Simulation summary

1. HfNb₂Si₅Ta₂ (R3m): r²SCAN formation energy from the elements -0.24 eV atom⁻¹
2. Ba₂O₆TiZr (Pmm2), uniaxial ε_[001] = +1.5%, ε⊥ = 0: HSE06 theoretical smallest direct gap 4.317 eV
3. LaO₃Y (P3m1), (0001) biaxial strain, ε = +1%: PET-MAD-S 1.6 (machine-learned potential) atomic volume 15.1 Å^3/atom
4. S₄Tl₂ZnZr (C2/m), (001) biaxial strain, ε = +1%: GGA-PBE direction-averaged hole mass mh (harmonic mean) 0.730 mₑ, energy relative to the unstrained structure 0.963 meV per atom, mean biaxial stress (tension positive) 0.673 GPa